First-principles data

ordered Zn2Ga0.5Al0.5 (Pmmm) by DFT-r2SCAN => hyperbolic window width 0.00 eV, ⟨ε_2^inter⟩ (800–2500 nm) 50
ordered SrAu2Sn1.5Ge0.5 (P-4m2) by DFT-r2SCAN => hyperbolic window width 0.00 eV, ⟨ε_2^inter⟩ (800–2500 nm) 35
La4Mg3Pd (P4/mmm) by DFT-r2SCAN => hyperbolic window width 0.00 eV, ⟨ε_2^inter⟩ (800–2500 nm) 35
CrRu2Zn (P4/mmm) by DFT-r2SCAN => hyperbolic window width 0.10 eV, ⟨ε_2^inter⟩ (800–2500 nm) 39
ordered La3PTe1.5Se0.5 (C2/m) by r2SCAN+rVV10 => hyperbolic window width 0.00 eV, ⟨ε_2^inter⟩ (800–2500 nm) 12
Ba3Mg2Au4Zn2 (P-3m1) by DFT-r2SCAN => hyperbolic window width 0.00 eV, ⟨ε_2^inter⟩ (800–2500 nm) 33
Ba3Au4Sn4 (Immm) by DFT-r2SCAN => hyperbolic window width 0.00 eV, ⟨ε_2^inter⟩ (800–2500 nm) 33
Pd7Bi2Te2 (C2/m) by DFT-r2SCAN => hyperbolic window width 0.00 eV, ⟨ε_2^inter⟩ (800–2500 nm) 39